Calculated properties

rev-vdW-DF2 run on cleavage of AlClF2* into AlClF* + F* on a D0₂₃ ZrAl3(110) slab terminated by Al (remark: this method missed its lab check) finished: activation barrier from the adsorbed reactant = 0.51 eV, energy of the transition state relative to the gas-phase reactant = -1.82 eV
PBE0-D3(BJ)/SMD//B3LYP-D4 run on the aqueous cleavage of the Si-N bond of Si(NH2)F2-N(SiH3)2 (a cluster model of silicon nitride) by OH⁻ with N(CH3)4⁺, 3 further explicit waters, etchant at 1 mol/L, its parts already together, associative path (remark: this method missed its lab check) finished: Gibbs energy of the fourth transition state relative to the separated reactants (Si-N breaks, 25 °C) = 10.5 kJ/mol, Gibbs energy of the product complex relative to the separated reactants (25 °C) = -71.6 kJ/mol
r2SCAN+rVV10 run on bare c(4×4)β-reconstructed AlAs(001) surface, neutral Sb atom on As's site, 1.28 nm² slab cell (remark: this method missed its lab check) finished: segregation energy from the eighth atomic layer to the top atomic layer (negative if favourable) = -1.15 eV, segregation energy from the eighth atomic layer to the second atomic layer (a fourfold site next to two anions) (negative if favourable) = -0.54 eV, segregation energy from the eighth atomic layer to the second atomic layer (a threefold site next to one anion) (negative if favourable) = -0.63 eV, segregation energy from the eighth atomic layer to the fourth atomic layer (negative if favourable) = -0.20 eV, segregation energy from the eighth atomic layer to the sixth atomic layer (negative if favourable) = 0.03 eV
PBEsol (partly with r2SCAN force constants) + T-matrix and Boltzmann transport run on wurtzite AlN (space group P63mc), Ru on Al's site, charge -2, 3 unpaired electrons, no free-carrier scattering, 1e20 defects/cm³ (remark: the same calculation in r2SCAN missed its lab check on dopants that give free carriers; the defect's scattering is probably a little low; leaves out scattering by the defect's spin or reorientation) finished: mean phonon-defect scattering rate from the force-constant change alone (2 THz) = 0.94 ns⁻¹, mean phonon-defect scattering rate from the force-constant change alone (3 THz) = 5.7 ns⁻¹, mean phonon-defect scattering rate from the force-constant change alone (4 THz) = 39 ns⁻¹, mean phonon-defect scattering rate from the force-constant change alone (6 THz) = 180 ns⁻¹, mean phonon-defect scattering rate from the force-constant change alone (8 THz) = 150 ns⁻¹, mean phonon-defect scattering rate from the force-constant change alone (12 THz) = 150 ns⁻¹
DLPNO-CCSD(T)/CBS//B3LYP-D4 plus ωB97M-V/SMD solvation run on the aqueous cleavage of the Si-C bond of SiF3-C≡CH (a cluster model of a low-k film, as made or after a plasma) by acid hydrolysis with H3O⁺, 3 further explicit waters, etchant at 1 mol/L, associative path (remark: this method missed its lab check; the change with temperature is unreliable; probably too high, as the hydronium must stay beside the bond) finished: log10 of the Eyring rate per bond in s⁻¹ (80 °C, 1 mol/L of etchant) = -10.0, log10 of the Eyring rate per bond in s⁻¹ (160 °C, 1 mol/L of etchant) = -7.7
DFT (r2SCAN) run on zinc-blende aluminum arsenide, nearest-neighbor O_As–Si_Al pair, lowest-energy configuration for each charge state (remark: not checked against measurements) finished: lowest principal value of the elastic dipole (positive if it expands the crystal) (charge 0) = -18.7 eV, middle principal value of the elastic dipole (positive if it expands the crystal) (charge 0) = -18.7 eV, highest principal value of the elastic dipole (positive if it expands the crystal) (charge 0) = 0.2 eV
r2SCAN with a full core hole run on a-In–Ga–Zn–O with cation ratio In:Ga:Zn = 2:3:1, O atom (of a hydroxyl; neighbours Ga at 1.88 Å (which has 5 O), In at 2.21 Å (6 O); H at 0.971 Å; 0.97 Å from the defect) at interstitial H (charge +1; as a hydroxyl; nearest metals Ga at 2.4 Å, In at 2.4 Å, Zn at 2.5 Å, Ga at 2.6 Å and Ga at 2.9 Å), broadening width 1 eV, energies corrected to reproduce the experimental peak in ZnO (remark: such values missed their lab check; a learned potential made the glass) finished: onset of the O K-edge absorption (where the cross-section reaches 0.25 Mb) = 533.82 eV, centroid of the O K-edge absorption (over 528 to 548 eV) = 539.41 eV, peak energy of the O K-edge absorption (1st of 3 peaks) = 536.4 eV, peak energy of the O K-edge absorption (2nd of 3 peaks) = 539.3 eV, peak energy of the O K-edge absorption (3rd of 3 peaks) = 543.2 eV
ωB97M-V//ωB97X-D3(BJ) run on pre-abstraction complex for Nb(CH3)3Cl2 + NH2 → Nb(CH2)(CH3)2Cl2 + NH3 (gas phase), multiplicity: doublet (remark: not checked against measurements) finished: enthalpy at 298 K relative to the separated reactants = -48.9 kJ/mol
DFT (r2SCAN) run on zinc-blende ZnSe, nearest-neighbor V_Se–V_Se pair, in the q = +2 charge state (remark: such values missed their lab check, which had only other elements) finished: initial-state Zn 2p binding-energy shift from the perfect crystal (one atom 4.6 Å from the defect's centre) = 0.52 eV, initial-state Se 3d binding-energy shift from the perfect crystal (one atom 4.7 Å from the defect's centre) = 0.71 eV, initial-state Se 3d binding-energy shift from the perfect crystal (one atom 4.8 Å from the defect's centre) = 0.58 eV, initial-state Zn 2p binding-energy shift from the perfect crystal (one atom 4.9 Å from the defect's centre) = 1.06 eV, initial-state Se 3d binding-energy shift from the perfect crystal (one atom 5.2 Å from the defect's centre) = 0.43 eV, initial-state Se 3d binding-energy shift from the perfect crystal (one atom 5.9 Å from the defect's centre) = 0.73 eV
r2SCAN+rVV10 run on (2×1)-reconstructed Si(100) surface with each dimer capped by one NH2 and one H and all NH2 on the same side of the row, band of the rock of CH3 bonded to C (mixed with the rock of CH2 bonded to C and N; the lower in wavenumber of 2 such; 2 modes per cell) at the reacting site after the step N-H* + Hf(NEtMe)4 → N-Hf(NEtMe)3* + HNEtMe, lateral cell size 1.2 nm² (remark: not checked against measurements; the product may have lower forms) finished: infrared intensity (per cell, field normal to the surface) = 1.6 km/mol
r2SCAN with half a core hole run on a-Ga-Zn-O (cation ratio Ga:Zn = 1:2), O atom (neighbours Ga at 1.95 Å (which has 4 O), Ga at 1.95 Å (4 O), Ga at 1.97 Å (3 O), Zn at 2.20 Å (4 O); 2.59 Å from the defect) at an O vacancy (charge 0; the missing O was bonded to 2 Ga and 2 Zn; nearest metals Ga at 1.6 Å, Ga at 1.7 Å, Zn at 2.6 Å, Zn at 2.8 Å and Zn at 3.3 Å), broadening width 1 eV, energies corrected to reproduce the experimental peak in ZnO (remark: not checked against measurements; a learned potential made the glass; includes a lasting rearrangement of the glass) finished: peak cross-section of the O K-edge absorption (the only peak) = 1.59 Mb
r2SCAN+rVV10 on rescaled r2SCAN geometries run on titanium disilicide (space group Fddd), P_i, a further low-energy defect structure, host Si dislodged to an off-lattice position by P taking its site, 5 Ti and 8 Si around the P atom, which lies 0.04 Å from the closest ideal Si site (remark: not checked against measurements; the lowest interstitial has a host atom off its site, which may take a high barrier to reach) finished: relative energy (above r2SCAN's most stable site, which has P next to 5 Ti and 9 Si, host Si displaced off the lattice sites; without zero-point energy) = 0.01 eV
hybrid DFT (HSE06) run on monoclinic HfO2 (space group P21/c), Ti on Hf's site next to interstitial F, charge -2, spin 1/2, about C1 symmetry, nucleus: Ti with 7 O at 1.97 to 2.39 Å, part of the defect and with the most spin (remark: transition-metal guests' couplings missed their lab check; much of the isotropic part may be the PAW potential's error; the orbital term is left out, and may be large) finished: principal ⁴⁷Ti hyperfine value (smallest in size) = 16.1 MHz, principal ⁴⁷Ti hyperfine value (middle in size) = 34.3 MHz, principal ⁴⁷Ti hyperfine value (largest in size) = 74.3 MHz, core-polarization part of the isotropic ⁴⁷Ti hyperfine coupling = 60.7 MHz
ωB97M-V//ωB97X-D3(BJ) run on product complex formed when Ti(CH3CH(CH3)O)4 is silylated by SiH4 in the gas phase to Ti(CH3CH(CH3)O)3(SiH3) and CH3CH(CH3)OH, S = 0 (remark: not checked against measurements) finished: enthalpy at 298 K relative to the separated reactants = 95.7 kJ/mol
harmonic transition-state theory on rev-vdW-DF2 run on the reaction Ni(iPr-amd)2* → Ni(iPr-amd)* + iPr-amd* on Al/Ni-terminated NiAl(110) precovered with 8.5 H per nm², 1.64 nm² cell, iPr-amd: N,N'-diisopropylacetamidinate (remark: this method missed its lab check on clean surfaces' barriers; the barrier may be far too high, as the path may not begin at the reactant's lowest pose; the surface itself rearranges; any barrier to entering the layer is left out; DFT didn't follow the whole path; may be too fast, as any rise to the separated fragments isn't counted) finished: log10 of the reaction probability per collision from the gas (300 °C, if the layer doesn't block it) = -1.1
PBE0-D3(BJ)//ωB97X-D3(BJ) run on gas-phase dissociative electron attachment e⁻ + Ge(NH2)(dmamp) → Ge(NH2) + dmamp⁻, dmamp: 1-dimethylamino-2-methyl-2-propoxo (remark: not checked against measurements) finished: thermochemical threshold energy at 0 K = 2.18 eV
r2SCAN on HSE06 geometries run on boron nitride (space group F-43m), nearest-neighbor Mg_B–V_N pair, charge +1, spin 1/2, about C3v symmetry, nucleus: N with 4 B at 1.48 to 1.61 Å, 1.48 Å from the atom with the most spin, mean of 3 alike finished: quadrupole coupling eQVzz/h of ¹⁴N = -0.51 MHz, net spin on the atom (in its Voronoi cell) = 0.020 electrons
r2SCAN+rVV10 run on α-cristobalite SiO2(101) slab with single (Q3) silanols at a coverage of 4.9 nm⁻², C atom (bonded to 3 H and C; one of 3 alike) of intact adsorbed Y(EtCp)3, coverage 0.61 × 10¹⁴ cm⁻² finished: bond length C-H = 1.09 Å, bond length C-C = 1.53 Å, height above the adsorbate-free surface's top heavy atom = 6.9 Å
HSE06 on r2SCAN geometries run on a-Ga-Zn-O (cation ratio Ga:Zn = 1:1), Ga atom (bonded to 4 O at 1.81 to 1.91 Å), sample 5, generated by quenching, no defect introduced (remark: such values missed their lab check; a learned potential made the glass) finished: quadrupole coupling C_Q of ⁷¹Ga = -18.2 MHz
BEEF-vdW on rev-vdW-DF2 geometries run on bare α-Al2O3(0001), ordered monolayer of the phosphonic acid C7H9O3P (R-PO(OH)2 → RPO3H* + H*, R = benzyl, H* on a surface anion), 5.11 molecules per nm², 2 per cell (remark: not checked against measurements; protons moved, so the layer isn't quite the equation's product; the molecules pull a cation off the surface, and may etch it) finished: reaction energy per molecule (from the uncoated surface and the gas, negative if favourable) = -2.56 eV
HSE06 on r2SCAN geometries run on amorphous In-Zn oxide (In:Zn = 1:2), O atom (bonded to 1 In and 3 Zn; 3.00 Å from the defect) at an O vacancy (charge +2; the missing O was bonded to 2 In and 2 Zn; nearest metals Zn at 2.2 Å, Zn at 2.7 Å, In at 2.8 Å, In at 3.0 Å and Zn at 3.1 Å) (remark: such values missed their lab check; a learned potential made the glass) finished: quadrupole coupling C_Q of ¹⁷O = -3.77 MHz
DFT (r2SCAN) run on P vacancy near the HfO2/In-terminated InP(001) interface, 2.0 Å into the InP from interface 2, the lower cation-terminated (001) face of InP against HfO2, at a site bonded to 4 In (remark: one site in one model; one charge is only metastable; the same calculation in HSE06 missed its lab check) finished: transition level above valence band of InP (+2/+1) = -0.04 eV
PBEsol ΔSCF on HSE06 geometries run on HfO2/SiO2 on (001) Si0.75Ge0.25 coherently strained to silicon, O atom (bonded to 2 Si at 1.62 Å with an angle of 147°; 3.4 Å from the defect's centre; 2.5 Å into the amorphous SiO2 from the Si0.75Ge0.25/SiO2 interface at the channel's upper face) at a Si dangling bond (backed by one Ge, one O and one Si) with added CH3 (charge 0; 0.2 Å into the amorphous SiO2 from the Si0.75Ge0.25/SiO2 interface at the channel's upper face) in a stack (remark: atoms' shifts narrowly missed their lab check; one small model of the interface; the alloy is an ordered stand-in) finished: core-level O 1s binding-energy shift (relative to the mean line inside the amorphous SiO2 on the channel's upper face without the defect) = 0.02 eV, initial-state part of the O 1s shift (relative to the mean line inside the amorphous SiO2 on the channel's upper face without the defect) = 0.04 eV, final-state (screening) part of the O 1s shift (relative to the mean line inside the amorphous SiO2 on the channel's upper face without the defect) = -0.02 eV
rev-vdW-DF2 run on breakdown of CHCCHCHCHC already adsorbed on N/Ti-terminated TiN(100) into CHCCH* and CHCHC* finished: C-C distance in the transition state (breaking bond) = 2.29 Å, magnitude of the transition state's imaginary frequency (rigid slab) = 221 cm-1, net Bader charge on the adsorbate in the transition state = -1.30 e, zero-point correction to the forward barrier = -0.12 eV
hybrid DFT (HSE06) run on H_O in a-SnZnO (Sn:Zn = 1:2), EF at the conduction band edge, referenced to half the total energies of O2 and H2 (remark: a learned potential made the glass; not checked against measurements) finished: standard deviation over sites of the formation energy (charge +1) = 0.27 eV
optB86b-vdW on r2SCAN geometries run on trimolybdenum silicide (space group Pm-3n), osmium impurity atoms dissolved, Δμi ≤ 0 and vacancy E_f ≥ 0 as the only bounds on the rich limits, no limits from other compounds (remark: the same calculation in r2SCAN missed its lab check; this route is in doubt) finished: equilibrium activation energy of diffusion by Mo vacancies, from its most stable site (Mo-rich) = 4.94 eV, equilibrium activation energy of diffusion by Mo vacancies, from its most stable site (Si-rich) = 4.15 eV
LC-ωPBE-D3(BJ)/SMD//B3LYP-D4 run on Zn-O bond cleavage in Zn(OH)(H2O)2-OGa(OH)2(H2O) (a cluster model for In, Ga, Zn or Sn oxides such as IGZO or ITO) by aqueous HF, pathway with the entering group first bound to the metal, at 1 M etchant with 3 more explicit waters (remark: this method missed its lab check; includes the metal's uptake of water; the metal may hold too few waters; forms with a further bridge, which can be much lower, were left out) finished: Gibbs energy of the reactant complex relative to the separated reactants (25 °C) = -33.8 kJ/mol, Gibbs energy of the first transition state relative to the separated reactants (Zn-F forms, 25 °C) = -11.3 kJ/mol, Gibbs energy of the second transition state relative to the separated reactants (Zn-O breaks, 25 °C) = 0.1 kJ/mol
r2SCAN ΔSCF on r2SCAN+rVV10 geometries run on clean InP(110) surface, C atom (bonded to O and 2 C; one of 2 alike) of intact adsorbed acetylacetone (enol), coverage 0.68 × 10¹⁴ cm⁻² (remark: not checked against measurements) finished: initial-state part of the C 1s shift (relative to C bonded to O and 2 C in gaseous Hacac, C-O 1.25 Å, C-C 1.43 to 1.50 Å) = 1.49 eV
ωB97M-V with measured sublimation enthalpies and rev-vdW-DF2's formation energy of the solid run on reaction Cu(acac)2(g) + 5/2 [AlH(CH3)2]2(g) → CuAl(s) + 2 Al(acac)(CH3)2(g) + 2 Al(CH3)3(g) + 5/2 H2(g), acac: acetylacetonate (remark: this method missed its lab check) finished: reaction enthalpy at 298 K = -4.06 eV
r2SCAN+rVV10 run on •Ge≡Si3 dangling-bond center close to the SiO2/relaxed Si0.75Ge0.25(001) interface, 0.5 Å into the Si0.75Ge0.25 from interface 2, total charge 0, reaction: Ge• + HF → Ge-F + H (remark: one path at one site in one model; the released atom ends up bonded, not free; the products have a lower arrangement; not checked against measurements) finished: reverse barrier = 1.26 eV, reaction energy (final less initial state) = 0.00 eV
binary-encounter-Bethe (BEB) theory on G0W0 levels//ωB97X-D3(BJ) run on gaseous P(NH2)(OtBu)2, name: aminobis(tert-butoxy)phosphine (remark: this method missed its lab check) finished: peak total electron-impact ionization cross section = 33.2 Å²
HSE06 ΔSCF on r2SCAN+rVV10 geometries run on bare (0001) face of beta-Si3N4, Si atom (in C5H16NSi2; bonded to N and 3 C) of reacted SiMe3(NHSiMe3) (split into C5H16NSi2 (on N and Si) and CH3 (on Si)), coverage 0.67 × 10¹⁴ cm⁻² (remark: its lab check passed, but had no case like this; the surface is metastable, as it has a lower form; other products may be lower) finished: core-level Si 2p3/2 binding energy (from the vacuum level of the adsorbate-free surface, calibrated to one measured line) = 107.09 eV, core-level Si 2p3/2 binding-energy shift (relative to the substrate's own line) = 0.28 eV